Calculated properties

Formula	Space group	System	Theory	Net spin moment (charge +1) [μB]	Net spin moment (charge 0) [μB]	Net spin moment (charge -2) [μB]
monoclinic HfO2	P21/c	Al on Hf's site next to interstitial H	hybrid DFT (HSE06)	1	0	0